Calculated properties

- R-3m PdCoO2(0001) on Pnma TiB(101): r²SCAN+rVV10 work of separation 5.73 J/m², shortest distance across 2.31 Å, contact potential 0.73 eV
- tetragonal BaNb4O6(001) deposited on hexagonal BeO(10-10): r²SCAN+rVV10 (remark: this method failed a lab check: work of separation) work of separation 1.53 J/m²
- cubic LuPd(110) deposited on tetragonal W5Si3(110): r²SCAN+rVV10 work of separation 3.30 J/m², shortest distance across 2.68 Å, contact potential -1.17 eV
- monoclinic As2Se3(010) deposited on cubic Rb2TeCl6(110): r²SCAN+rVV10 work of separation 0.14 J/m², shortest distance across 3.22 Å, interface dipole 0.07 eV